Simulation summary

Zr₄CuP [P4/mcc] was studied in PET-OMat-S (machine-learned potential), where its E_form equals -0.56 eV/atom.
Within r2SCAN meta-GGA, Cr₄AlGa [P4/nmm] (2:2 superlattice) (remark: doubtful: the cells may be in different spin or electronic states, so their differences needn't come from the stated change) is found to have a Hill Young's modulus E_H of 288.3 GPa.
Experiment gives MgSe (P63mc) a = 4.145, c = 6.723 Å (hexagonal). Experiment gives MgSe (cubic) a density of 4.2 g/cm³. wurtzite MgSe [P63mc] was studied in HSE06 hybrid DFT, where its length of lattice vector a equals 4.223 angstrom, its unit-cell parameter c equals 6.805 angstrom, its volumetric mass density equals 3.263 g/cm3, its nearest-neighbor distance averaged over all atoms equals 2.573 angstrom and its average nearest-neighbor distance around Se (CN = 4) equals 2.575 angstrom.
WRh₂Ni [Amm2] was studied in AM05 (remark: doubtful: the average over energy may be far from the value at the Fermi level itself, and can even change the other way), where its electronic DOS in a window of about ±0.4 eV centered on the Fermi energy equals 0.744 states/eV per atom.
BaSrNi₂Sn₂ [Cm] (1:1 superlattice) was studied in SevenNet-0 (machine-learned potential), where its mean atomic volume equals 26.8 A^3/atom.
SrPt₂GeSi [P4/nmm] was studied in PET-MAD-S 1.6 (machine-learned potential), where its elastic stiffness constant C44 equals 45.35 GPa, its VRH Poisson's ratio equals 0.353, its longitudinal sound speed in the polycrystalline material equals 3.882 km s⁻¹, its isotropic aggregate V_S equals 1.850 km s⁻¹ and its Debye characteristic temperature from elastic data equals 231.9 K.
NaLaNiCuAs₂ [P-6m2] (2:2 superlattice) was studied in r2SCAN+rVV10, where its mean atomic volume equals 19.9 A^3/atom.
Within r2SCAN meta-GGA, Sn3Ge3S2Se2Te2 [Pmn21] (2 + 2 superlattice) is found to have a mean atomic volume of 26.7 A^3/atom.
Within DFT (PBEsol), HfCoPdIn [P4/nmm] is found to have a magnetic moment per atom of 0.18 μ_B/atom.
Within HSE06 hybrid DFT, FeCoNi₂ [P4/mmm] is found to have an electronic DOS in a window of about ±0.4 eV centered on the Fermi energy of 0.332 states/eV per atom, a spin polarization P close to the Fermi level of -40.71 % and a highest spin moment of any atom of 3.369 μB.
Si2SnGe [P-4m2] (1 + 1 superlattice) was studied in GFN1-xTB (tight binding), where its bulk modulus K equals 74 GPa.
Within MACE-MPA-0 (machine-learned potential), Mg₂CoZn₃ [R-3m] is found to have a mean atomic volume of 15.4 A^3/atom.
RhIn₂ [Fm-3m] was studied in DFT-LDA, where its electronic DOS in a window of about ±0.4 eV centered on the Fermi energy equals 0.512 states/eV per atom.
Within RPA@r2SCAN, CoNi₂InSb [P-6m2] (remark: doubtful: it includes the strain energy of another functional's geometry) is found to have an E_form of -0.02 eV/atom.
As measured, Na0.5K0.5NbO3 (alloy, Amm2) has a refractive index of 2.247 (film, at 670 nm, in the basal plane, 298 K, waveguide refractometry). Within HSE06 hybrid DFT, sodium potassium niobate (KNaNb₂O₆) [P4mm] (2:2 superlattice) is found to have an onset of the high-absorption region (α ≥ 10/μm) of 4.174 eV, a R at 589 nm of 12.88 %, a refractive index n (λ = 589 nm) of 2.120, an extinction coefficient at 589 nm of 0.000, a refractive index n (λ = 193 nm) of 2.463 and an extinction coefficient at 193 nm of 1.188.
Within MACE-MPA-0 (machine-learned potential), Fe₂CoPdNi₄ [P4/mmm] (1:1 superlattice) is found to have an E_form of -0.05 eV/atom.
Zr₂Fe [I4/mmm] was studied in PBEsol+DMFT, where its largest lasting magnetic moment of any d shell in the paramagnetic regime equals 0.625 μB, its highest instantaneous on-site magnetic moment of the d electrons equals 1.770 μB and its ratio of the quasiparticle effective mass to the band mass equals 1.594.
HfZrC₂ [P6₃/mmc] was studied in LAK (remark: doubtful: it includes the strain energy of another functional's geometry), where its E_form equals -0.91 eV/atom.
Measurements on TaRh3 (Pm-3m) find a = 3.86 Å (L1_2). L12 TaRh₃ was studied in r2SCAN meta-GGA, where its length of lattice vector a equals 3.864 angstrom, its volumetric mass density equals 14.10 g/cm3, its nearest-neighbor distance averaged over all atoms equals 2.732 angstrom and its average nearest-neighbor distance around Ta (CN = 12) equals 2.732 angstrom.
V₃Ni [Pm-3n] was studied in r2SCAN meta-GGA, where its E_form equals -0.16 eV/atom.
W₆SnPb [Pm-3] (1:1 superlattice) was studied in HSE06 hybrid DFT, where its theoretical band gap equals 0.00 eV.
Within r2SCAN meta-GGA, V₄PdIn [Cmmm] is found to have an electronic DOS in a window of about ±0.4 eV centered on the Fermi energy of 0.862 states/eV per atom.
Within r2SCAN meta-GGA, IrRhGe₂ [Pmc2₁] (1:1 superlattice) is found to have a mean atomic volume of 15.4 A^3/atom.
MgSnSbAs [Cc] was studied in DFT (PBEsol), where its mean atomic volume equals 30.8 A^3/atom.